With r2SCAN+U+rVV10, we obtain for MnCuCl5 in C2/c an electric field gradient (EFG) V_zz at copper nuclei of -13.5 ×10²¹ V/m², a copper electric field gradient (EFG) asymmetry parameter of 0.04, a Cu NQCC (absolute value) of 71.7 MHz, a highest-frequency Cu NQR line of 35.9 MHz, an electric field gradient (EFG) V_zz at manganese nuclei of 4.33 ×10²¹ V/m² and a manganese electric field gradient (EFG) asymmetry parameter of 0.22.

With r2SCAN+rVV10, we obtain for La6Ge2NS in P2_1/c an electric field gradient (EFG) V_zz at germanium nuclei of -4.41 ×10²¹ V/m², a germanium electric field gradient (EFG) asymmetry parameter of 0.79, a Ge NQCC (absolute value) of 20.9 MHz, a highest-frequency Ge NQR line of 3.30 MHz, an electric field gradient (EFG) V_zz at nitrogen nuclei of 0.72 ×10²¹ V/m² and a nitrogen electric field gradient (EFG) asymmetry parameter of 0.98.

Calculations on AgZn3Ga3 in P63/m with r2SCAN meta-GGA yield an electric field gradient (EFG) V_zz at gallium nuclei of -1.39 ×10²¹ V/m², a gallium electric field gradient (EFG) asymmetry parameter of 0.46, a Ga NQCC (absolute value) of 5.74 MHz and a highest-frequency Ga NQR line of 2.97 MHz.

Calculations on Pd6Ca2P in C2/m with r2SCAN meta-GGA yield an electric field gradient (EFG) V_zz at calcium nuclei of 0.71 ×10²¹ V/m², a calcium electric field gradient (EFG) asymmetry parameter of 0.60, a Ca NQCC (absolute value) of 0.702 MHz, a highest-frequency Ca NQR line of 0.145 MHz, an electric field gradient (EFG) V_zz at phosphorus nuclei of -3.38 ×10²¹ V/m² and a phosphorus electric field gradient (EFG) asymmetry parameter of 0.60.